| crystal | symmetry | case | theory | remark | result |
|---|---|---|---|---|---|
| HfTiTa$_{2}$Ge$_{2}$ (100) | I4mm | slab thickness = 7.6 Å | mBEEF | - | work function 4.17 eV |
| Ga2AlB3As6 | Cm | neutral B vacancy (site 3 of 3), 48-atom cell, from the pure elements | GGA-PBEsol | doubtful: it relaxed to a cell whose proportions differ from the given one's by over 8% | formation energy 1.30 eV |
| Ta$_{4}$Pt | I4/m | nickel-on-platinum substitution (NiPt), 1 of 5 replaced | GGA-PBEsol | - | substitution energy 1.46 eV |
| LuSBr | Pmmn | phosphorus-on-sulfur substitution (PS), 1 of 8 replaced | vdW-DF-C09 | - | net spin moment of the cell 1 μB; largest spin moment on one atom 0.561 μB |
| VTe$_{3}$ | P2$_{1}$/m | two-dimensional (2D) nanosheet, 2 monolayers | vdW-DF-C09 | - | magnetic moment 0.13 μB/atom |
| Cd$_{4}$HgSe$_{2}$Te$_{3}$ (010) | R3m | slab thickness = 6.7 Å | HSE | - | mean distance to the nearest neighbour 2.687 Å; distance between the film's outermost nuclei 5.086 Å; shortest distance between two atoms 2.588 Å |
| GeAs$_{2}$ | - | neutral antisite germanium on the arsenic sublattice (GeAs) (site 4 of 4) in a sheet, 48-atom supercell | r²SCAN | - | net spin moment of the cell 1 μB; largest spin moment on one atom 0.261 μB |
| Sc$_{2}$AsS (11$\bar{2}$0) | R$\bar{3}$m | slab thickness = 7.5 Å | GGA-PBEsol | - | density of states within about 0.2 eV of the Fermi level 0.538 states/eV per atom |